Calculated properties

Crystal	Space group	Theory	Result
YHfNi	P4/nmm	DFT (r2SCAN)	interband part of Im ε(ω) at a photon energy of 3 eV 15; interband part of Im ε(ω) at a photon energy of 5 eV 7.1
Al6 Mg1 Ru5	Immm	DFT (r2SCAN)	interband part of Im ε(ω) at a photon energy of 3 eV 11; interband part of Im ε(ω) at a photon energy of 5 eV 6.7
hexagonal ZrO	P-62m	DFT (r2SCAN)	interband part of Im ε(ω) at a photon energy of 3 eV 17; interband part of Im ε(ω) at a photon energy of 5 eV 5.2
Al1 Ca2 Pt3	R-3m	DFT (r2SCAN)	interband part of Im ε(ω) at a photon energy of 0.5 eV 43; interband part of Im ε(ω) at a photon energy of 0.75 eV 65; interband part of Im ε(ω) at a photon energy of 1 eV 46; interband part of Im ε(ω) at a photon energy of 1.25 eV 28; interband part of Im ε(ω) at a photon energy of 1.5 eV 29; interband part of Im ε(ω) at a photon energy of 2 eV 19
La1 Ni1 Rh2	R-3m	DFT (r2SCAN)	interband part of Im ε(ω) at a photon energy of 3 eV 16; interband part of Im ε(ω) at a photon energy of 5 eV 8.7
Ba1 Ni3 Sr1	P3m1	r2SCAN+rVV10	interband part of Im ε(ω) at a photon energy of 3 eV 7.7; interband part of Im ε(ω) at a photon energy of 5 eV 3.1
Y2ZnIn3	Pmm2	DFT (r2SCAN)	interband part of Im ε(ω) at a photon energy of 3 eV 15; interband part of Im ε(ω) at a photon energy of 5 eV 6.7
rocksalt MnN	Fm-3m	DFT (r2SCAN)	interband part of Im ε(ω) at a photon energy of 0.5 eV 14; interband part of Im ε(ω) at a photon energy of 0.75 eV 16; interband part of Im ε(ω) at a photon energy of 1 eV 20; interband part of Im ε(ω) at a photon energy of 1.25 eV 19; interband part of Im ε(ω) at a photon energy of 1.5 eV 18; interband part of Im ε(ω) at a photon energy of 2 eV 9.1
Mo3 Nb3 Si2	R32	DFT (r2SCAN)	interband part of Im ε(ω) at a photon energy of 3 eV 25; interband part of Im ε(ω) at a photon energy of 5 eV 13
Ag1 Ca2 Ni2	Immm	DFT (r2SCAN)	interband part of Im ε(ω) at a photon energy of 3 eV 9.6; interband part of Im ε(ω) at a photon energy of 5 eV 2.7
Nb5Au2	I4/mmm	DFT (r2SCAN)	interband part of Im ε(ω) at a photon energy of 3 eV 20; interband part of Im ε(ω) at a photon energy of 5 eV 13
Ge1 La5 S5	C2/m	r2SCAN+rVV10	interband part of Im ε(ω) at a photon energy of 3 eV 3.3; interband part of Im ε(ω) at a photon energy of 5 eV 6.3